DFT results

Q: What does DD-r2SCAN give for a Bi-for-Si substitution (Bi_Si) in β-trisilicon tetranitride (No. 176) (in its lowest form at each charge) (remark: not checked against measurements)?
A: The relaxation volume for q = -1, EF at the VBM is 10.6 Å3, the defect relaxation volume in charge state -1 at EF = E_CBM is 8.4 Å3, the biaxial strain coefficient of the formation energy ((001) plane, tensile strain positive) in charge state -1, Fermi energy at the valence-band maximum is -405 meV/%, the strain sensitivity of the defect formation energy under [100] uniaxial tensile stress, signed minimum over orientations (q = -1, Fermi level at VBM) is -298 meV/% and the maximum strain derivative of the defect formation energy over orientations, uniaxial tension along [100], charge state -1, Fermi level at the VBM is 42 meV/%.